HfZr2TiMo2O12 (P1) | SCAN+rVV10 (remark: doubtful: it includes the strain energy of another functional's geometry) | formation energy referenced to the Cm phases of ZrTiMoO6 and HfZrMoO6: -1.193 meV/atom